{"compound": "SrRuO4F", "space_group": "C2/m", "method": "PBEsol", "bulk modulus B0 [GPa]": 29}
{"compound": "Zr2RhGe", "space_group": "P2_1/m", "method": "SevenNet-0 (machine-learned potential)", "bulk modulus B0 [GPa]": 136}
{"compound": "Ga7N2P4As", "space_group": "R3m", "method": "PBEsol", "bulk modulus B0 [GPa]": 93}
{"compound": "ordered Ta3.5Nb0.5Pt", "space_group": "Amm2", "method": "MACE-MPA-0 (machine-learned potential)", "bulk modulus B0 [GPa]": 204}
{"compound": "LaTiBN", "space_group": "P4/nmm", "method": "PBEsol", "bulk modulus B0 [GPa]": 129}
{"compound": "LaIrRh", "space_group": "Imma", "method": "MACE-MPA-0 (machine-learned potential)", "bulk modulus B0 [GPa]": 154}
{"compound": "GaAsSSe3", "space_group": "P1", "method": "PBEsol", "bulk modulus B0 [GPa]": 20}
{"compound": "MgHfGa6", "space_group": "P4/mmm", "method": "PBEsol", "bulk modulus B0 [GPa]": 82}
{"compound": "YZr2Rh", "space_group": "P4mm", "method": "MACE-MPA-0 (machine-learned potential)", "bulk modulus B0 [GPa]": 80}
{"compound": "MnInSn", "space_group": "Pmmm", "method": "PET-OMat-S (machine-learned potential)", "bulk modulus B0 [GPa]": 31}
{"compound": "Bi2OTe2", "space_group": "C2/m", "method": "HSE06+D3(BJ)", "bulk modulus B0 [GPa]": 35}
{"compound": "NaGeSb", "space_group": "R3m", "method": "vdW-DF", "bulk modulus B0 [GPa]": 25}